First-principles data

Crystal & Symmetry & Method & net spin moment [μB per atom] \\
\hline
Bi$_{3}$MnSe$_{6}$ & P2$_{1}$/m & r²SCAN+rVV10 & 0.40 \\
EuRu2Ge2 & I4/mmm & DFT (r2SCAN) & 1.39 \\
Cs$_{2}$MoF$_{7}$ & C2/c & r²SCAN+U & 0.10 \\
Cs$_{2}$UTa$_{3}$O$_{12}$ & R$\bar{3}$m & DFT (r2SCAN) & 0.04 \\
FeCo$_{4}$Al$_{5}$ & P4/mmm & DFT (r2SCAN) & 0.00 \\
NpCo2Ge2 & I4/mmm & DFT (r2SCAN) & 0.00 \\
Sr$_{4}$NiCoFe$_{2}$O$_{12}$ & Cm & r²SCAN+U & 0.55 \\
NaAmS$_{2}$ & R$\bar{3}$m & DFT (r2SCAN) & 1.50 \\
Mn$_{2}$SnS$_{4}$ & Fd$\bar{3}$m & DFT (r2SCAN) & 0.00 \\
La$_{3}$PuO$_{4}$Cl$_{4}$ & Pmm2 & DFT (r2SCAN) & 0.42 \\
Na$_{3}$TlCe$_{2}$Se$_{6}$ & C2/m & r²SCAN+rVV10 & 0.00 \\
Rb$_{2}$Np$_{3}$O$_{8}$(TeO$_{3}$)$_{2}$ & P$\bar{1}$ & r²SCAN+U & 0.00 \\